Sc2NO (R-3m, No. 166), zirconium at the scandium position, 1 in every 26 substituted
functional: r²SCAN+SOC
energy of substitution: 1.0 eV

ZrTa5Al2C4 (P-3m1, No. 164), vanadium at the tantalum position (site 3 of 3), 1 in every 20 substituted
functional: r²SCAN+SOC
remark: doubtful: it includes the strain energy of another functional's geometry
energy of substitution: 0.7 eV

wurtzite-stannite Cu2ZnGeS4 (Pmn21), Pb substituting for Cu, 1 in 8
functional: LDA
remark: doubtful: it includes the strain energy of another functional's geometry
energy of substitution: 2.2 eV

Ir3Sn7 (Im-3m, No. 229), platinum at the iridium position, 1 in every 12 substituted
functional: r²SCAN+rVV10
energy of substitution: 0.3 eV